{"compound": "dried amorphous SiO2, with strained, exposed Si and 1.4 free OH per nm²", "system": "N atom (bonded to 2 C and Hf; accepting an H bond from O) of intact adsorbed Hf(NEtMe)4, coverage 0.69 per nm²", "method": "HSE06 ΔSCF on r²SCAN+rVV10 geometries", "remark": "not checked against measurements; one small patch, and a learned potential made the glass; the surface is metastable, as it has a lower form; at best metastable, as a reacted form is lower", "core-level N 1s binding-energy shift (relative to N bonded to 2 C and Hf in gaseous Hf(NEtMe)4) [eV]": 0.73}